Simulation summary

Q: What does r2SCAN on HSE06 geometries give for a defect pair of Ta substituting for Zr and Ca substituting for Zr in baddeleyite (ZrO₂) (charge -2, spin 1/2, about C1 symmetry, nucleus: Zr with 7 O at 1.98 to 2.34 Å, 3.9 Å from the atom with the most spin) (remark: not checked against measurements)?
A: The quadrupole coupling eQVzz/h of ⁹¹Zr is -33.6 MHz.

Q: What does HSE06 give for a defect pair of a vacancy on the Si sublattice and antisite C on the Si sublattice in 4H-SiC (on the hexagonal site of Si and the quasi-cubic site of Si, net spin 2 μB at charge -2 and 1 μB at charge -3) (remark: the spin is unsure)?
A: The mass-weighted displacement ΔQ between the charge states (-2/-3) is 0.68 amu^½ Å and the largest displacement of an atom between the charge states (-2/-3) is 0.07 Å.

Q: What does r²SCAN give for an O atom (bonded to 1 In, 1 Ga and 1 Zn; 3.58 Å from the defect) at an O vacancy holding two H (charge +2; as one H on metal and a hydroxyl; the missing O was bonded to 1 In and 2 Ga; nearest metals Ga at 1.8 Å, In at 2.2 Å, Ga at 2.5 Å, Ga at 3.4 Å and Ga at 3.8 Å) in amorphous In-Ga-Zn oxide (In:Ga:Zn = 2:3:1) (remark: such values missed their lab check; a learned potential made the glass)?
A: The quadrupole coupling C_Q of ¹⁷O is 5.94 MHz and the field-gradient asymmetry η is 0.32.

Q: What does r²SCAN give for La on Zr's site next to a vacancy of O in HfZrO4 [Pc] (on the O site with 1 Hf + 2 Zr neighbours at a mean 2.11 Å, net spin 1 μB at charge +2 and 0 μB at charge +1) (remark: one charge would lose its carrier to a band; such values missed their lab check)?
A: The effective phonon energy (charge +2, along the +2/+1 configuration coordinate) is 24 meV, the relaxation energy (charge +1, from the geometry of charge +2) is 1.05 eV, the Huang Rhys factor (charge +1, from the geometry of charge +2) is 29, the effective phonon energy (charge +1, along the +2/+1 configuration coordinate) is 30 meV and the emission width at 0 K (electron capture at charge +2) is 0.55 eV.

Q: What does PBEsol on HSE06 geometries give for a defect pair of Ti substituting for Hf and Al substituting for Si in hafnon (HfSiO₄) (charge +2, spin 3/2, about C1 symmetry, nucleus: Si with 4 O at 1.60 to 1.66 Å, 3.52 Å from the atom with the most spin)?
A: The net spin on the atom (in its Voronoi cell) is -0.003 electrons.

Q: What does PBEsol ΔSCF on r2SCAN+rVV10 geometries give for a C atom (bonded to H and 2 C, and to Mo of the surface; C-C 1.46 to 1.47 Å, C-surface Mo 2.45 Å) of intact adsorbed (benzene)(1,3-cyclohexadiene)ruthenium on Mo(110) (clean surface) (coverage 0.89 per nm²) (remark: not checked against measurements; partly dissociated, with a bond stretched by over 18%)?
A: The core-level C 1s binding-energy shift (relative to C bonded to H, 2 C and Ru in gaseous Ru(C6H6)(chd), a mean over 6 such atoms, after adding the adsorbate-free surface's work function) is -1.12 eV.

Task: estimate the r2SCAN-D4//ωB97X-D3(BJ) result for the reactant complex of the gas-phase protolysis MoCp2Cl2 + N2H4 → Mo(NH2NH)Cp2Cl + HCl (singlet) (remark: not checked against measurements).
Answer: enthalpy at 298 K relative to the separated reactants -33.9 kJ/mol

Task: estimate the HSE06 result for a defect pair of a vacancy on the O sublattice and Ca substituting for La in rhombohedral perovskite LaAlO₃ (in its lowest form at each charge) (remark: rough, as the host's stress is far from linear; not checked against measurements).
Answer: pressure coefficient of the transition level's height above the valence band (+1/0) -3 meV/GPa and pressure coefficient of the transition level's depth below the conduction band (+1/0) -6 meV/GPa

Task: estimate the ωB97X-D3(BJ) result for the bimolecular gas-phase exchange PtF₆ + Ga(CH₃)₃ → Pt(CH₃)F₅ + Ga(CH₃)₂F (remark: a species has a lower, rearranged form; a species is a high-lying triplet, not what would really form).
Answer: Pt-C distance (new bond in the first product) 2.07 Å, Pt-C Mayer bond order (new bond in the first product) 0.87 and Hirshfeld charge on the Pt in the first product 0.90 e

Task: estimate the DD-PBE0 on HSE06 geometries result for a defect pair of Zn substituting for Sn and N substituting for O in cassiterite (SnO₂) (charge +2, spin 1/2, about C1 symmetry, nucleus: O with 1 N at 1.36 Å and 2 Sn at 2.21 to 2.26 Å, 1.36 Å from the atom with the most spin).
Answer: isotropic ¹⁷O hyperfine coupling a -7.40 MHz, axial ¹⁷O hyperfine coupling b (A∥ = a + 2b) -15.4 MHz, quadrupole coupling eQVzz/h of ¹⁷O -12.3 MHz and net spin on the atom (in its Voronoi cell) 0.083 electrons

Task: estimate the r²SCAN result for a Zn atom (bonded to 4 O; 2.21 Å from the defect) at interstitial H (charge -1; as a hydroxyl; nearest metals Zn at 2.2 Å, Ga at 2.2 Å, In at 2.7 Å, Zn at 2.8 Å and Ga at 3.1 Å) in In-Ga-Zn oxide (amorphous, 1:2:1 metal atomic ratio) (remark: such values missed their lab check; a learned potential made the glass; metals trap two of the electrons, and in HSE06 such forms are almost never as stable as charge +1; the sign means little, as η is near 1).
Answer: quadrupole coupling C_Q of ⁶⁷Zn 15.4 MHz and field-gradient asymmetry η 1

Task: estimate the DD-r2SCAN result for Ni substituting for La in hexagonal La₂O₃ [P3̄m1] (net spin 3 μB at charge 0 and 2 μB at charge -1) (remark: such values missed their lab check).
Answer: vertical emission energy if radiative (electron capture at charge 0) 2.60 eV and vertical photoionization energy (electron release from charge -1) 5.40 eV

Q: What does a mean-field microkinetic model on r2SCAN+rVV10//rev-vdW-DF2 (worse than guessing on published processes) give for thermal ALD of ScSi on Sc/Si-terminated ScSi(010) (axes c < a < b) from ScI3, then SiH2I2 (doses: 10 Pa for 2 s then 100 Pa for 10 s, with 5 s purges) (remark: this model missed its lab check; the model has no silicide that is richer in Si; no growth of ScSi; that may be false, as this functional puts deposition too far uphill)?
A: The net Sc growth per cycle (200 °C) is 0.00 atoms/nm², the net Sc growth per cycle (300 °C) is 0.00 atoms/nm² and the net Sc growth per cycle (400 °C) is 0.00 atoms/nm².

Q: What does PBEsol give for Nb self-diffusion along the Σ5 (210)[001] symmetric tilt grain boundary in bcc Nb (remark: the same calculation in r2SCAN missed its lab check)?
A: The migration barrier of the Nb vacancy (along [001]) is 0.63 eV, the migration barrier of the Nb vacancy (along [1-20]) is 1.48 eV and the migration barrier of the Nb self-interstitial (along [001]) is 0.02 eV.

Task: estimate the harmonic transition-state theory on optB88-vdW//rev-vdW-DF2 result for AlH(CH₃)₂I(ads) → AlH(CH₃)₂(ads) + I(ads) on Al/Cu-terminated η2-CuAl(001) in the b < c < a axis setting (remark: the same calculation in rev-vdW-DF2 missed its lab check on barriers).
Answer: log10 of the forward rate constant in s⁻¹ (200 °C) 7.8, log10 of the forward rate constant in s⁻¹ (300 °C) 8.6, log10 of the forward rate constant in s⁻¹ (400 °C) 9.1 and log10 of the backward rate constant in s⁻¹ (300 °C, per site at unit coverages) 8.2

Task: estimate the HSE06 on r2SCAN geometries result for an O atom (bonded to 1 Ga and 2 Zn; 3.70 Å from the defect) at an O vacancy (charge 0; the missing O was bonded to 4 Zn; nearest metals Zn at 1.5 Å, Zn at 1.8 Å, Zn at 1.9 Å, Zn at 2.5 Å and Zn at 3.3 Å) in a-Ga-Zn-O (cation ratio Ga:Zn = 1:5) (remark: such values missed their lab check; a learned potential made the glass).
Answer: quadrupole coupling C_Q of ¹⁷O 5.38 MHz

Q: What does r2SCAN+rVV10//rev-vdW-DF2 give for the reaction Hf(N(CH3)2)(NH2)(Cp)* → Hf(N(CH3)2)(Cp)* + NH2* on Hf/N-terminated HfN(100) (remark: this method puts whole depositions too far uphill)?
A: The reaction energy (each species adsorbed separately) is 0.44 eV.

Task: estimate the HSE06 on r2SCAN geometries result for mercury-doped InP (F-43m) with a dopant concentration of 6.1×10²⁰ atoms/cm³ (3.12% of the indium replaced) (periodic array of neutral dopants, at the undoped r2SCAN+rVV10 lattice, no spin-orbit coupling) (remark: not checked against measurements).
Answer: shift of the valence band edge on doping (aligned at the host's cores) 0.133 eV, spectral weight kept by the valence band edge 94 %, share of the valence band edge on Hg 3.6 %, shift of the conduction band edge on doping (aligned at the host's cores) 0.035 eV, spectral weight kept by the conduction band edge 100 % and share of the conduction band edge on Hg 1.1 %

Q: What does r2SCAN-D4//rev-vdW-DF2 give for gaseous LaC14H19O in the saturated vapor over solid La2(OtBu)2(C5H5)4 (molecular crystal, space group P21/c, 2 formula units per primitive cell, hypothetical packing copied from the Er analogue) (remark: the same calculation in rev-vdW-DF2 missed its lab check on differences between like compounds; melting and decomposition are ignored; this method overstates metal-organics' vapor pressures, on average over tenfold; a very soft mode may overstate the entropy and pressure)?
A: The mole fraction (at the temperature where the vapor pressure is 1 Torr) is 0.034.

Task: estimate the ωB97M-V/SMD//B3LYP-D4 result for the SiH₂(SiH₃)-H + H₂SO₅ reaction (aqueous Si-H oxidation, cluster model of Si) (3 further explicit waters, etchant at 1 mol/L, its parts already together, one-step oxidation) (remark: this method missed its lab check; probably too high, as this functional overestimates saddles with a long O-O bond).
Answer: electronic energy of the transition state relative to the separated reactants (Si-O forms, H-O forms, Si-H breaks, O-O breaks and H transfer) 110.3 kJ/mol

Task: estimate the rev-vdW-DF2//r2SCAN+rVV10 result for the reaction Bi (adatom) + Si (top layer) → Bi (top layer) + Si (adatom) (an adatom's exchange into the top layer) on 2×1 reconstruction of the clean Si(001) surface (2.36 nm² cell) (remark: not checked against measurements).
Answer: reaction energy -0.13 eV

Q: What does r2SCAN+rVV10 give for the band of the antisymmetric C-H stretch of CH3 bonded to Si (6 modes per cell) at the reacting site after the step SiMe3(NMe2) → SiMe3* + NMe2* on bare InAs(110) (1.6 nm² cell) (remark: not checked against measurements; the product may have lower forms)?
A: The infrared intensity (per cell, field normal to the surface) is 14 km/mol.

Q: What does r2SCAN+rVV10 give for a shorted capacitor of tetragonal (P4mm) PbZr0.5Ti0.5O3 (001) between Cr(001) electrodes (16 cation planes thick, ending in (Zr,Ti)O2 below and PbO above, ordered alloy, bcc Cr strained to fit the film, abrupt single-domain model) (remark: not checked against measurements)?
A: The lower principal strain of the electrode to fit the film (positive if tensile) is 0.0 % and the higher principal strain of the electrode to fit the film (positive if tensile) is 0.0 %.

Task: estimate the r²SCAN result for an O atom (bonded to 2 In, 1 Ga and 1 Zn; 2.77 Å from the defect) at an O vacancy with one H 3.7 Å away (charge -1; as H on metal; the missing O was bonded to 1 In, 1 Ga and 2 Zn; the metals nearest to the vacant site are Zn at 1.6 Å, In at 2.0 Å, In at 2.2 Å, Zn at 2.3 Å and Ga at 3.0 Å) in amorphous In-Ga-Zn oxide (In:Ga:Zn = 4:2:3) (remark: such values missed their lab check; a learned potential made the glass; it may ionize in a larger cell; metals trap two of the electrons, and in HSE06 such forms are almost never as stable as charge +1).
Answer: quadrupole coupling C_Q of ¹⁷O 1.90 MHz and field-gradient asymmetry η 0.63

Q: What does HSE06 on r2SCAN geometries give for an O atom (neighbours Ga at 1.88 Å (which has 4 O), Ga at 2.01 Å (5 O), In at 2.13 Å (5 O), In at 2.48 Å (5 O); 3.34 Å from the defect) at an O vacancy holding one H (charge +1; as H on metal; the missing O was bonded to 1 In, 1 Ga and 2 Zn; nearest metals In at 2.0 Å, Zn at 2.1 Å, Zn at 2.3 Å, Ga at 2.5 Å and In at 3.6 Å) in In-Ga-Zn oxide (amorphous, 3:2:1 metal atomic ratio) (remark: such values missed their lab check; a learned potential made the glass; includes a lasting rearrangement of the glass)?
A: The quadrupole coupling C_Q of ¹⁷O is 3.15 MHz and the field-gradient asymmetry η is 0.79.

Q: What does RPBE//r2SCAN+rVV10 give for the ligand transfer F* + In(CH3)3 → CH3* + InF(CH3)2, which hands CH3 to a top Sc atom (originally bonded to 5 F) on ScF₃(100) at its fivefold site (1.62 nm² cell) (remark: not checked against measurements; the product has a lower form)?
A: The reaction energy (from the separated reactants to the separated products) is 1.92 eV.

Task: estimate the HSE06 on r2SCAN geometries result for an In atom (bonded to 5 O; 3.42 Å from the defect) at an O vacancy (charge +2; the missing O was bonded to 3 In and 1 Zn; nearest metals In at 2.2 Å, In at 2.3 Å, Zn at 2.7 Å, In at 2.7 Å and In at 3.4 Å) in a-In-Zn-O (cation ratio In:Zn = 5:1) (remark: such values missed their lab check, which had only other elements; a learned potential made the glass).
Answer: quadrupole coupling C_Q of ¹¹⁵In 329 MHz

Task: estimate the HSE06 on r2SCAN geometries result for a Zn atom (bonded to 4 O; 3.79 Å from the defect) at an O vacancy holding two H (charge 0; as two H on metals; the missing O was bonded to 2 Ga and 1 Zn; nearest metals Zn at 1.7 Å, Ga at 2.3 Å, Ga at 2.3 Å, Zn at 3.4 Å and Ga at 3.4 Å) in a-Ga-Zn-O (cation ratio Ga:Zn = 1:2) (remark: such values missed their lab check; a learned potential made the glass).
Answer: quadrupole coupling C_Q of ⁶⁷Zn 32.5 MHz

Task: estimate the HSE06 result for a Ge dangling bond (backed by two Si and one Ge) with added SH near the interface of SiO2 on relaxed Si0.5Ge0.5(001) (0.9 Å into the Si0.5Ge0.5 from interface 1) (remark: one site in one model; the site was built around H, so may be tight; a lower structure may be missing; not checked against measurements).
Answer: passivation reaction energy (negative if exothermic) exchanging atoms with orthorhombic S8 and H2 molecules (Fermi level at mid-gap of Si0.5Ge0.5) -0.93 eV and passivation reaction energy (negative if exothermic) from H2S, releasing 1/2 H2 (Fermi level at mid-gap of Si0.5Ge0.5) -0.51 eV

Task: estimate the HSE06 ΔSCF on r2SCAN geometries result for an O atom (neighbours Ga at 1.82 Å (which has 4 O), Zn at 2.01 Å (3 O), Zn at 2.07 Å (4 O), Ga at 2.10 Å (5 O); 2.61 Å from the defect) at an O vacancy with one H 2.2 Å away (charge -1; as H on metal; the missing O was bonded to 1 Ga and 3 Zn; the metals nearest to the vacant site are Zn at 1.5 Å, Zn at 1.9 Å, Zn at 2.1 Å, Ga at 2.3 Å and Ga at 3.4 Å) in amorphous Ga-Zn oxide (Ga:Zn = 1:1) (remark: not checked against measurements; a learned potential made the glass; the structure isn't a minimum in HSE06; metals trap two of the electrons; without the cell's charged background, about 0.2 eV higher per unit of positive charge).
Answer: core-level O 1s binding-energy shift (relative to its element's mean in the defect-free film) -0.61 eV

Task: estimate the ωB97M-V/SMD//B3LYP-D4 result for the aqueous cleavage of the Si-Si bond of SiF3-SiH2PH2 (a cluster model of phosphorus-doped silicon) by HF (3 further explicit waters, etchant at 1 mol/L, associative path) (remark: this method missed its lab check).
Answer: electronic energy of the reactant complex relative to the separated reactants -25.6 kJ/mol, electronic energy of the first transition state relative to the separated reactants (Si-F forms, Si-O forms and H transfer) -9.2 kJ/mol, electronic energy of the intermediate relative to the separated reactants (adduct) -29.3 kJ/mol, electronic energy of the second transition state relative to the separated reactants (Si-Si breaks and H transfer) 41.4 kJ/mol and electronic energy of the product complex relative to the separated reactants -154.7 kJ/mol

Task: estimate the PBEsol result for the band of the antisymmetric Mo-Cl stretch of Cl bonded to Mo and Ru (one mode per cell) at the reacting site after the step MoCl3* → MoCl2* + Cl* (earlier: MoCl5 dissociates at its bond to Cl, then the fragment gives Cl to the face) on Ru(0001) (clean) (1.0 nm² cell) (remark: not checked against measurements; other bonds also changed, which the equation doesn't show; the product may have lower forms).
Answer: infrared intensity (per cell, field normal to the surface) 0.1 km/mol